{"compound": "cleavage of AlHI₂* into AlHI* and I* on the Al/Cu-terminated (101) surface of θ-phase CuAl₂", "method": "rev-vdW-DF2", "d_TS(Al-I), breaking bond [Å]": 3.08, "TS imaginary mode frequency with a frozen slab (absolute value) [1/cm]": 23, "q_ads(TS), net Bader charge [e]": -0.22, "change in forward activation energy on including zero-point energy [eV]": -0.01}